Simulation summary

crystal & case & functional & remark & C 1s BE (vs. E$_{vac}$ of the adsorbate-free surface, one-point calibration to experiment) [eV] \\
\hline
α-cristobalite SiO$_2$(101) slab with 4.9 Si-bound CH$_3$ per nm² of surface & C atom (in C4H12N2Sn, which has no bond to the surface; bonded to 3 H and N; one of 4 alike) of reacted Sn(NMe2)4 (split into C7H21N3Sn (with CH3 from the slab, with no bond to the surface) and C2H6N (on Si)), coverage 0.61 per nm² & HSE06 ΔSCF on r2SCAN+rVV10 geometries & its lab check passed, but had no case like this; other products may be lower & 290.02 \\